crystal	symmetry	system	method	remark	result
TiSi2	Fddd	silicon-site tin	DFT-r2SCAN	-	net Bader charge of tin -0.29 e; magnetic moment on the Sn atom 0.0 μB; V_rel 10.5 Å3; nearest Sn–Ti separation 2.64 angstrom; nearest Sn–Si separation 2.66 angstrom
CaBe2Ge2-type YIr2Si2	-	r2SCAN-relaxed structure	r²SCAN + SOC	-	ballistic conductance per unit area across the (001) plane 0.241 ×10¹⁵ S/m²; ballistic conductance per unit area across the (100) plane 0.542 ×10¹⁵ S/m²; ballistic conductance per unit area across the (110) plane 0.521 ×10¹⁵ S/m²; ballistic conductance per unit area across the (101) plane 0.523 ×10¹⁵ S/m²; ballistic conductance per unit area across the (111) plane 0.509 ×10¹⁵ S/m²
cleavage of the Al–O bond by H2SO4 in water for the Al(OH)2(H2O)-OAl(OH)2(H2O) cluster model of Al2O3	-	3 additional explicit water molecules, 1 M preassociated etchant, incoming ligand binds to the metal first	B3LYP-D4/C-PCM	this method missed its lab check; the metal has fewer neighbors than in many solids, so may react far more easily than its film; the metal may hold too few waters; ωB97M-V's barriers on metals are below measured ones; forms with a further bridge, which can be much lower, were left out	Gibbs free energy at 25 °C of the upper point relative to the lower point (points taken from the ωB97M-V barrier) 63.2 kJ mol⁻¹
amorphous In-Ga-Zn oxide (In:Ga:Zn = 4:2:3)	-	O atom (bonded to 3 In; 3.87 Å from the defect) at interstitial H (charge -1; as H on metal; nearest metals In at 1.7 Å, In at 2.4 Å, In at 3.1 Å, Zn at 3.3 Å and Zn at 3.6 Å)	HSE06 on r²SCAN geometries	such values missed their lab check; a learned potential made the glass; usually not the lowest form at this charge	¹⁷O C_Q 4.66 MHz
In-Ga-Zn oxide (amorphous, 1:2:1 metal atomic ratio)	-	O atom (neighbours Ga at 1.86 Å (which has 4 O), Ga at 1.92 Å (4 O), Zn at 2.15 Å (4 O), In at 2.39 Å (5 O); 3.26 Å from the defect) at an O vacancy (charge +1; the missing O was bonded to 1 In, 1 Ga and 1 Zn; nearest metals Ga at 1.9 Å, Zn at 2.0 Å, In at 2.6 Å, In at 3.1 Å and Ga at 3.4 Å)	HSE06 on r²SCAN geometries	not checked against measurements; a learned potential made the glass; this form is never the stable one in HSE06	isotropic component of the ¹⁷O hyperfine tensor -66.8 MHz; principal value of A(¹⁷O) with the smallest magnitude -57.9 MHz; intermediate-magnitude principal value of the ¹⁷O hyperfine tensor -58.0 MHz; largest-magnitude principal component of the oxygen-17 hyperfine interaction -84.4 MHz
wurtzite AlN with Gd on 16.7% of the cation sites	-	(0001) film at +3% biaxial strain, one quasi-random Al40Gd8N48 cell	r²SCAN+rVV10	this method missed its lab check	thickness-extensional coupling factor squared, k_t² 14.5 %
adsorbed HN(CH3)2 on Mo(111)	-	-	detailed balance with unit sticking on rev-vdW-DF2	this method missed its lab check on binding energies	log10 of the thermal desorption rate constant k_des in s⁻¹ at 200 °C 3.2; log10 of the thermal desorption rate constant k_des in s⁻¹ at 300 °C 5.4; log10 of the thermal desorption rate constant k_des in s⁻¹ at 400 °C 6.9
reaction Ru(Me-amd)2* → Ru(CH3NC(CH3)NCH2)(Me-amd)* + H* on Ru/Si-terminated CsCl-type RuSi(110)	-	Me-amd: N,N'-dimethylacetamidinate	harmonic transition-state theory on RPBE//rev-vdW-DF2	the barrier may be far too high, as the path may not begin at the reactant's lowest pose	log10 kf(200 °C) in s⁻¹ 1.6; log10 kf(300 °C) in s⁻¹ 3.8; log10 kf(400 °C) in s⁻¹ 5.3; base-10 logarithm of the per-site reverse rate constant in s⁻¹ at 300 °C and unit coverages 6.7
single Cu atom adsorbed on a pseudomorphic Rh bilayer on Ru(0001)	-	-	DFT-PBEsol	the added element's arrangement is assumed	d_min(adatom–Rh) at the saddle point of the lowest-energy hopping path 2.39 angstrom; hTS of the easiest hop (zero at the clean surface's outermost atom) 1.88 angstrom; Bader partial charge at the lowest-barrier hop's transition state 0.19 e; absolute Hirshfeld spin moment of the adatom at the saddle point of the easiest hop 0.00 μB
GaP	-	-	DFT-r2SCAN	-	radial distance R of the 4 nearest P atoms from Ga 2.37 angstrom; force constant k of the Ga–P stretch (4 nearest P atoms) 6.4 eV/Å²
gas-phase reaction InBr3(NH2Me) → InBr3 + MeNH2	-	-	PBE0-D3(BJ)	this method missed its lab check	enthalpy of bond dissociation at 298 K 125.5 kJ mol⁻¹; molar reaction entropy Δ_rS_m at 298 K and 1 bar 150 J/(mol K)
amorphous InGaZnO4 (a-InGaZnO4)	-	O atom (bonded to 1 Ga and 2 Zn; 2.72 Å from the defect) at interstitial H (charge -1; as H on metal; nearest metals Zn at 1.7 Å, Zn at 1.7 Å, In at 2.6 Å, Ga at 3.3 Å and Zn at 3.3 Å)	LAK on r²SCAN geometries	such values missed their lab check; a learned potential made the glass; usually not the lowest form at this charge	¹⁷O C_Q 4.70 MHz
single Pt adatom on a pseudomorphic Pt monolayer on W(110)	-	-	RPBE	not checked against measurements; the added element's arrangement is assumed	hopping barrier along the easiest diffusion direction 0.336 eV
low-density SiO2 glass	-	reaction Si-O + HF → Si-F + H-O of one molecule with one Si-O bond, a single typical 1.62 Å bond between the attacked Si (bound to 4 O) and the leaving O (bound to 2 Si, bond angle 125°)	r²SCAN on r²SCAN+rVV10 geometries	not checked against measurements; the glass is a bond-switching model	E(pre-reaction complex) − E(empty glass) − E(free molecule) -0.01 eV
elementary step CH3CH2I* + * → CH2CH2I* + H* on Ni(111)	-	-	r²SCAN+rVV10//rev-vdW-DF2	the same calculation in rev-vdW-DF2 missed its lab check; further bonds break past the saddle	ETS − EIS, with the adsorbed reactant as initial state 0.90 eV; apparent activation barrier, referenced to the gas-phase reactant -0.28 eV
the gas-phase dissociative ionization e⁻ + SnClI → SnI + Cl⁺ + 2 e⁻	-	-	CCSD(T)//ωB97X-D3(BJ)	not checked against measurements	thermochemical threshold Eth(0 K) 16.68 eV